Simulation summary

CsHoW2O8 (space group P-3m1)
functional: r2SCAN
remark: 4f levels left out
theoretical electronic band gap: 5.13 eV

C6H7AuN4 (space group P-1)
functional: HSE06
theoretical electronic band gap: 4.71 eV

Ce5YN6 (space group C2/m)
functional: HSE06
theoretical electronic band gap: 0.00 eV

MnFeAs4 (space group P2/m)
functional: r2SCAN
theoretical electronic band gap: 0.00 eV

TbErAg2S4 (space group Cmm2)
functional: HSE06
remark: 4f levels left out
theoretical electronic band gap: 2.22 eV

MgMnP2O7 (space group P-1)
functional: HSE06
theoretical electronic band gap: 5.60 eV

NaMgHg2F8 (space group C2/m)
functional: HSE06
theoretical electronic band gap: 0.00 eV

La11Pt4In9 (space group Cmmm)
functional: r2SCAN
theoretical electronic band gap: 0.00 eV

Tl3Dy3HfS8 (space group R-3m)
functional: HSE06
remark: 4f levels left out
theoretical electronic band gap: 1.75 eV

Ba4NTe (space group C2/c)
functional: r2SCAN+rVV10
theoretical electronic band gap: 0.00 eV

Ba2PdZn4Ge3 (space group P-4m2)
functional: HSE06
theoretical electronic band gap: 0.00 eV

KBe2AsH2 (space group Cmcm)
functional: r2SCAN
theoretical electronic band gap: 2.77 eV

SrMgB2O5 (space group P21/c)
functional: HSE06
theoretical electronic band gap: 6.62 eV

Ni4Ta2O9 (space group P-3c1)
functional: HSE06
theoretical electronic band gap: 4.67 eV

ZnScInO4 (space group Imma)
functional: HSE06
theoretical electronic band gap: 4.06 eV

Li2AgI3 (space group Cc)
functional: r2SCAN+rVV10
theoretical electronic band gap: 3.46 eV

ordered Sr3Ga0.5Al0.5 (space group I4/mmm)
functional: r2SCAN
theoretical electronic band gap: 0.00 eV

C22H32NiO4P2S4 (space group P-1)
functional: r2SCAN+rVV10
theoretical electronic band gap: 1.74 eV

YFe2Al10 (space group Cmcm)
functional: r2SCAN
theoretical electronic band gap: 0.00 eV

BaPdZrSe3 (space group P21/m)
functional: HSE06
theoretical electronic band gap: 0.21 eV

Na2ZrMo3O12 (space group C2/c)
functional: r2SCAN
theoretical electronic band gap: 3.13 eV

GeSeBr (space group C2/m)
functional: HSE06
theoretical electronic band gap: 2.21 eV

C10H18Cu2N4O10 (space group P-1)
functional: r2SCAN+rVV10
theoretical electronic band gap: 1.75 eV

TiNbO4 (space group P-1)
functional: r2SCAN+U
theoretical electronic band gap: 1.10 eV

ErMo2SbO9 (space group C2/c)
functional: HSE06
remark: 4f levels left out
theoretical electronic band gap: 4.21 eV

LaSc3Te6 (space group P21/m)
functional: HSE06
theoretical electronic band gap: 0.49 eV

CsTaH2Cl8 (space group P-1)
functional: HSE06
theoretical electronic band gap: 3.97 eV

C5H10ClN3 (space group P212121)
functional: r2SCAN+rVV10
theoretical electronic band gap: 5.16 eV

lead sesquioxide (space group Cmcm)
functional: GW (G0W0@r2SCAN)
theoretical electronic band gap: 1.99 eV

RbMg(NH)(NH2) (space group Pnma)
functional: HSE06
theoretical electronic band gap: 3.18 eV

AgPb2IBr4 (space group C2/m)
functional: HSE06
theoretical electronic band gap: 3.26 eV

Y4PS2 (space group C2/m)
functional: r2SCAN
theoretical electronic band gap: 0.00 eV